DFT results

amorphous InGaZnO$_4$ generated with a cooling rate of 3 K/ps, O atom (bonded to 2 In and 1 Ga; 2.86 Å from the defect) at interstitial H (charge -1; as H on metal; nearest metals In at 1.8 Å, Ga at 2.7 Å, Zn at 2.9 Å, Ga at 2.9 Å and In at 2.9 Å) | LAK on r2SCAN geometries (remark: such values missed their lab check; a learned potential made the glass; usually not the lowest form at this charge; includes a lasting rearrangement of the glass) | ¹⁷O quadrupole coupling constant (C_Q) 4.76 MHz